Within r²SCAN, In3Ni2La4 in P2/m, No. 10 is found to have an average Bader volume of La of 24.7 Å³, an average Bader volume of Ni of 19.9 Å³ and an average Bader volume of In of 33.4 Å³.

Within r²SCAN, WCu3Se4 in P-43m, No. 215 is found to have an average Bader volume of Cu of 14.4 Å³, an average Bader volume of W of 16.0 Å³ and an average Bader volume of Se of 29.8 Å³.

Within r2SCAN+rVV10, YIn2Bi in P4/mmm is found to have an average Bader volume of Y of 17.7 Å³, an average Bader volume of In of 27.2 Å³ and an average Bader volume of Bi of 33.0 Å³.

Ga5ZnCo6 in Cmmm, No. 65 was studied in r²SCAN, where its average Bader volume of Co equals 11.9 Å³, its average Bader volume of Zn equals 10.8 Å³ and its average Bader volume of Ga equals 11.5 Å³.